DFT results

- Cd4ZnSTe2Se2 (C2): Stillinger-Weber (force field) bulk modulus 53 GPa
- Th2Al2C3 (Pnnm): optB86b-vdW density of states within about 0.4 eV of the Fermi level 0.176 states/eV per atom
- Zr5Zn2Sn (Fmmm), neutral tin-site vacancy (V_Sn), 32-atom cell: DFT (PBEsol) density of states within about 0.4 eV of the Fermi level 1.331 states/eV per atom
- In2Al2PSbAs2 (Cmm2): DFT (PBEsol) volume 26.2 Å³ per atom
- Zr3TaSi2 (Fmm2), niobium substituting for tantalum (Nb_Ta), 1 in 6: DFT (PBEsol) density of states within about 0.4 eV of the Fermi level 0.470 states/eV per atom
- Mo2Al (P-3m1), neutral Mo vacancy, 27-atom cell: HISS density of states within about 0.4 eV of the Fermi level 0.377 states/eV per atom
- La3Bi2S (P-3m1): DFT (r2SCAN) formation energy -1.64 eV per atom
- Pt2AuSn4, (0001) film, about 9 Å thick (on the ordered crystal's own axes), with Ge for the outermost Sn: WC (remark: doubtful) density of states within about 0.2 eV of the Fermi level 0.585 states/eV per atom
- Li3YAs2, (10-10) film, about 11 Å thick (on the ordered crystal's own axes): hybrid DFT (HSE06) electron affinity 3.49 eV
- Ba2PdCu3Sb4 (P-4m2), neutral barium-site vacancy (V_Ba), 30-atom cell: DFT (r2SCAN) mean outward shift of the defect site's first shell of neighbours -0.030 Å, largest shift of a host atom 0.095 Å
- Ag4Cu (Cmcm), (001) surface, 4.0 Å film: hybrid DFT (HSE06) calculated band gap 0.00 eV
- FePSe (P2_1/c), lead substituting for phosphorus (Pb_P), 1 in 12: hybrid DFT (HSE06) (remark: doubtful: it includes the strain energy of another functional's geometry) substitution energy 3.03 eV
- W2Si3Ge (Amm2), (010) slab, 6.9 Å film: DFT (PBEsol) (remark: doubtful) density of states within about 0.2 eV of the Fermi level 0.650 states/eV per atom
- Ca3Zn5Ru2O12 (R32): v2-sregTM magnetic moment 0.18 μB per atom
- Ca4Pd2N (I4/mmm), (100) slab, 9.3 Å film: hybrid DFT (HSE06) work function 2.69 eV
- ZrSc2Pt3Zn3 (Amm2): DFT (PBEsol) density of states within about 0.4 eV of the Fermi level 0.679 states/eV per atom, highest zone-centre vibration of the computed cell 229.1 cm⁻¹, energy of mixing from ScPtZn and ZrPtZn in the P-62m structure 2.751 meV/atom
- Y2RhSi3 (P6_3/mmc), tantalum substituting for yttrium (Ta_Y) (next to 12 Si), 1 in 8: PET-MAD-S 1.6 (machine-learned potential) substitution energy 2.81 eV
- Sr3Al2Ge4 (C2/m), (110) surface, 7.9 Å film: DFT (r2SCAN) (remark: doubtful: the gap is so narrow that the bands may be crossed or inverted) calculated smallest direct gap 0.247 eV
- Au2Al (Cmc21), (010) surface, 8.9 Å film: BEEF-vdW (remark: doubtful: it includes the strain energy of another functional's geometry) surface energy 0.98 J/m²
- Sc4GeSe3 (I4/mmm), neutral native scandium interstitial (Sc_i), 32-atom cell, from the pure elements: DFT (PBEsol) formation energy 4.24 eV
- Cd6Te5Se (Cm): DFT (r2SCAN) mean distance from Te to its 4 nearest neighbours 2.833 Å
- Pd5Si (Cmcm), lead substituting for silicon (Pb_Si), 1 in 6: DFT (r2SCAN) density of states within about 0.4 eV of the Fermi level 0.679 states/eV per atom
- SrIrNiZn (R3m): DFT (PBEsol) bulk modulus 83 GPa
- YScAgHg3 (P1): DFT (r2SCAN) (remark: doubtful: the cells may differ in a second way, such as a distortion that only some of them made, so their differences needn't come from the stated change) density of states within about 0.4 eV of the Fermi level 0.465 states/eV per atom
- Mg2PtGaO6 (R3), germanium substituting for gallium (Ge_Ga), 1 in 4: DFT (r2SCAN) lattice constant a 5.097 Å, lattice constant c 13.53 Å, mean distance from the doped site to its 6 nearest neighbours 1.930 Å, change in volume per atom -0.509 %
- Sr5Cu3 (Fmmm), neutral Cu vacancy (9-fold site), 32-atom cell, Cu-rich: vdW-DF (remark: doubtful: it includes the strain energy of another functional's geometry) formation energy 0.93 eV
- cubic magnesium peroxide, antimony substituting for magnesium (Sb_Mg), 1 in 16: DFT (PBEsol) substitution energy 6.48 eV
- Cs3H2F (I4/mmm): hybrid DFT (HSE06) formation energy -1.02 eV per atom
- Ba3RaTe4 (Pm-3m): HSEsol+SOC volume 43.1 Å³ per atom
- Cd2Hg3STe4 (Cm): Stillinger-Weber (force field) (remark: without LO-TO splitting) highest zone-center phonon 328 cm⁻¹
- Mn3Fe4 (C2/m): DFT (PBEsol) density of states within about 0.2 eV of the Fermi level 1.313 states/eV per atom, spin polarisation near the Fermi level 46.95 %, largest spin moment on one atom 2.084 μB
- InAl3Te4 (P6_3mc), silicon substituting for aluminum (Si_Al) (site 2 of 3), 1 in 18: HSE06+D3(BJ) (remark: doubtful) calculated widest gap near the Fermi level 0.853 eV, net spin moment of the cell 0.500 μB, largest spin moment on one atom 0.046 μB